Computed values

The (100) surface of Sr2MnTeO6 (I4/m) (5.6 Å film) was studied in r²SCAN (remark: not the ground state), where its electron affinity equals 4.00 eV.